Q: What does r2SCAN meta-GGA give for O interstitial in amorphous InGaZnO4 (cooling rate 270 K/ps) (site with a peroxide configuration at q = 0, O–Ga = 1.95 Å and O–Zn = 2.02 Å on one O, O–Zn = 1.95 Å and O–In = 2.15 Å on the other) (remark: a learned potential made the glass; not checked against measurements, and a related check on crystals missed; a single hole may be bound too weakly; one site in one model)?
A: The effective U of the defect is -0.34 eV.